First-principles data

Compound	Symmetry	Method	Result
SrCd3Br8	R-3m	r2SCAN+rVV10	hole mass (in the ab plane) 3.8 m_e; hole mass (along c) 1.3 m_e
Ca2PbI6	R-3m	r2SCAN+rVV10	hole mass (in the ab plane) 2.2 m_e; hole mass (along c) 5.5 m_e
Ba2CdB6O12	R-3	r2SCAN meta-GGA	hole mass (in the ab plane) 2.5 m_e; hole mass (along c) 8.1 m_e
K3Cu2HP4O14	P-1	r2SCAN meta-GGA	hole mass (along [110]) 3.6 m_e; hole mass (at 14° from [1−10]) 12 m_e; hole mass (at 13° from the normal to the ab plane) 38 m_e
Ba3FeN3	P63/m	r2SCAN meta-GGA	hole mass (in the ab plane) 0.18 m_e; hole mass (along c) 0.59 m_e
ordered Cs0.5K0.5TlCl2	P2/m	r2SCAN+rVV10	hole mass (along b) 1.7 m_e; hole mass (at 10° from [101]) 1.7 m_e; hole mass (at 9° from [10−1]) 2.1 m_e
Pb3MgCl8	R-3m	r2SCAN+rVV10	hole mass (in the ab plane) 1.6 m_e; hole mass (along c) 3.2 m_e
Rb3HfF7	Cm	r2SCAN meta-GGA	hole mass (along b) 24 m_e; hole mass (at 9° from a) 25 m_e
Zn5Co19O32	R3m	r2SCAN+U	hole mass (in the ab plane) 19 m_e
C6H4N2Se	P21/c	r2SCAN+rVV10	hole mass (along [101]) 4.4 m_e; hole mass (along b) 6.2 m_e; hole mass (at 21° from [10−1]) 27 m_e
CrF4	P21/c	r2SCAN+U+rVV10	hole mass (at 9° from c) 12 m_e; hole mass (along b) 18 m_e; hole mass (at 9° from the normal to the bc plane) 38 m_e
Sr2CrO4	Pnma	r2SCAN+U	hole mass (along b) 2.8 m_e; hole mass (along c) 5.2 m_e; hole mass (along a) 9.9 m_e
Sc3O3(AsO4)	R3m	r2SCAN meta-GGA	hole mass (in the ab plane) 3.1 m_e; hole mass (along c) 4.1 m_e
C5H9N3O	P21/c	r2SCAN+rVV10	hole mass (at 10° from the normal to the ab plane) 13 m_e; hole mass (along b) 16 m_e; hole mass (at 10° from a) 27 m_e
KIrCl4	C2/c	r2SCAN+rVV10	hole mass (at 16° from [10−1]) 12 m_e; hole mass (at 9° from [101]) 17 m_e; hole mass (along b) 18 m_e
Tl2Y2TiS6	C2/m	r2SCAN+rVV10	hole mass (at 2° from the normal to the ab plane) 0.22 m_e; hole mass (along b) 0.71 m_e; hole mass (at 2° from a) 1.4 m_e
Lu4MnS7	Cm	r2SCAN meta-GGA	hole mass (at 17° from the normal to the ab plane) 1.1 m_e; hole mass (along b) 5.9 m_e; hole mass (at 17° from a) 33 m_e
NdPS4	I41/acd	r2SCAN meta-GGA	hole mass (in the ab plane) 2.7 m_e; hole mass (along c) 1.5 m_e
TlGaAl2Cl8	P-3m1	r2SCAN+rVV10	hole mass (in the ab plane) 6.1 m_e; hole mass (along c) 1.4 m_e
HgBeS2	P-4m2	r2SCAN meta-GGA	hole mass (in the ab plane) 0.78 m_e; hole mass (along c) 0.70 m_e
C13H13NO3S	P-1	r2SCAN+rVV10	hole mass (at 10° from [101]) 4.9 m_e; hole mass (at 16° from the normal to the ac plane) 18 m_e
LiCrBO3	P-1	r2SCAN+U	hole mass (along a) 2.0 m_e; hole mass (at 19° from [01−1]) 25 m_e
LiTlO	Pmmn	r2SCAN+rVV10	hole mass (along c) 0.44 m_e; hole mass (along a) 2.0 m_e; hole mass (along b) 2.9 m_e
Sr3CaSb2S	Immm	r2SCAN+rVV10	hole mass (along c) 0.27 m_e; hole mass (along b) 1.1 m_e; hole mass (along a) 1.2 m_e